Calculated properties

We ran r²SCAN with HSE06's shift on amorphous Y92Si8 oxynitride with 12% N (remark: a learned potential made the glass) and found that its computed Tauc gap is 3.93 eV and its index of refraction at 633 nm is 2.039.
When non-crystalline Al0.54K0.25Si0.16Sr0.05Ox is calculated with r²SCAN with HSE06's shift (remark: a learned potential made the glass), the computed Tauc gap is 5.41 eV and the index of refraction at 633 nm is 1.546.
We ran r²SCAN with HSE06's shift on non-crystalline Ta0.4Hf0.28Al0.16Zr0.16Ox (remark: a learned potential made the glass) and found that its computed Tauc gap is 4.89 eV and its index of refraction at 633 nm is 2.058.
We ran r²SCAN with HSE06's shift on non-crystalline Ta0.54Hf0.31Si0.09Zr0.06Ox (remark: a learned potential made the glass) and found that its computed Tauc gap is 4.84 eV and its index of refraction at 633 nm is 2.051.